| crystal | symmetry | functional | remark | energy per atom referenced to the Cc structure [meV atom⁻¹] |
|---|---|---|---|---|
| stishovite (SiO2) | P42/mnm | PBEsol | doubtful | 60.59 |
| 1T-SnSSe | - | PBEsol | doubtful: it includes the strain energy of another functional's geometry | -93.89 |
| LiAsSe2 | C2/m, No. 12 | PBE | doubtful: it includes the strain energy of another functional's geometry | 13.89 |